Simulation summary

Crystal & Symmetry & Case & measured & Theory & Result \\
\hline
Ti$_{3}$Fe$_{4}$NiO$_{12}$ & P1 & - & - & r²SCAN+U & magnetic energy difference ΔE = E$_{other}$ − E$_{FM}$ (lowest-energy other order) -25 meV per magnetic atom \\
K$_{3}$As$_{7}$ & R3m & - & - & GGA-PBE & magnetic moment 0.00 μ_B/atom \\
K$_{3}$P & P6$_{3}$/mmc & - & - & DD-RSH-CAM & calculated lowest direct band-to-band transition energy minus band gap in DD-RSH-CAM 0.06 eV \\
LiF & P6$_{3}$/mmc & - & LiF (rock salt, Fm-3m): formation enthalpy -146 kcal/mol, or -3.17 eV/atom & r2SCAN meta-GGA & ΔH$_{f}$ -3.15 eV/atom \\
Li$_{3}$FeP$_{2}$O$_{8}$ & C2/m & - & - & r²SCAN+U & ΔH$_{f}$ -2.45 eV/atom \\
Na$_{3}$O$_{3}$N & Amm2 & - & - & GGA-PBE & V/N 14.6 Å³/atom \\
RhLaGe & P4/nmm & - & - & GGA-PBE & V/N 21.9 Å³/atom \\
ScCrFeSi2 & Cmme & double counting: fixed, kelvin: 600 & - & PBEsol+DMFT at 600 K with a fixed double counting & magnetic-ion contribution to the states at the poorer edge of the DMFT gap (0 if there is no gap or a wide band sets it) 0.0 % \\
BaCsF$_{3}$ & R3c & - & - & r2SCAN meta-GGA & magnetic moment 0.00 μ_B/atom \\
MoMn$_{2}$O$_{5}$ & C2/m & - & - & r²SCAN+U & lower of the donor d fraction at the top of the valence band and the acceptor d fraction at the bottom of the conduction band 46 % \\
ScMgCu$_{3}$S$_{4}$ & P$\bar{4}$3m & - & - & r2SCAN meta-GGA & ΔH$_{f}$ -0.99 eV/atom \\
ScB$_{3}$C$_{3}$ & Pm$\bar{3}$n & - & - & GGA-PBE & crystal density 3.57 g/cm^3; formation energy ΔE$_{cp}$ relative to the most competing phases 445 meV/atom; energy of cohesion 6.57 eV/atom; electronic density of states at the Fermi level N(E$_{F}$) 0.29 per eV per atom \\
TiRb$_{2}$O$_{3}$ & Cmcm & - & - & G0W0 from r²SCAN, before the exciton & calculated G₀W₀ quasiparticle gap (excitonic effects neglected) 6.04 eV \\
Mo$_{3}$BaSb$_{3}$ & P6$_{3}$/m & element: Sb & - & r2SCAN meta-GGA & V$_{zz}$(Sb) 16.00 10²¹ V/m²; Sb quadrupolar asymmetry parameter η$_{Q}$ 0.25; ¹²¹Sb quadrupole coupling constant 210.1 MHz; highest zero-field quadrupole resonance frequency of antimony-121 62.3 MHz \\
AlCaLiF$_{6}$ & R3 & - & - & r2SCAN meta-GGA & optical dielectric constant calculated with r2SCAN 1.93 \\
VZnAgS$_{4}$ & I$\bar{4}$ & - & - & r²SCAN+rVV10 & lower of the donor d fraction at the top of the valence band and the acceptor d fraction at the bottom of the conduction band 20 % \\